Calculated properties

r2SCAN run on KCoHfSe3 (P2_1/m) finished: selenium 4p band centre (filled states only, valence band top at zero) = -3.38 eV
r²SCAN shifted to the HSE06 gap run on CuNbF6 (P-31c) finished: long-wavelength index of refraction = 2.11, electronic contribution to the dielectric constant = 4.46, refractive index at 589 nm = 4.28, long-wavelength refractive-index anisotropy = 0.148, optical anisotropy Δn (589 nm) = 1.334, direct absorption edge (α = 1 μm⁻¹) = 1.96 eV
r²SCAN+U run on NiAu2F8 (P2_1/c) finished: electron effective mass m* = 2.10 mₑ
r²SCAN+rVV10 run on Cs2SiCl6 (Fm-3m) finished: energy separation ΔE to the next valence band = 0.00 eV
r²SCAN+rVV10 run on AgMn2SnSe4 (I-42m) finished: formation energy from the elements = -0.54 eV atom⁻¹
r2SCAN run on SrYAuSi3 (Fmmm) finished: wavelength of the reflectance dip = 420 nm, reflectivity at the bottom of the spectral dip = 42 %
r2SCAN run on BaCu2Si (Pmmn) finished: resistivity–mean free path product along the worst axis = 59.4 ×10⁻¹⁶ Ω m²
r²SCAN+U shifted to the HSE06 gap run on CsMo2O2(PO4)(P2O7) (P2/c) finished: direct absorption edge (α = 1 μm⁻¹) = 3.19 eV, calculated offset of the absorption onset above the band gap = 0.07 eV, direct absorption edge (α = 10 μm⁻¹) = 4.60 eV, direct optical absorption coefficient α at λ = 589 nm = 0.00 per μm, ideal solar cell efficiency η (thickness L = 0.5 μm, direct absorption) = 2.0 %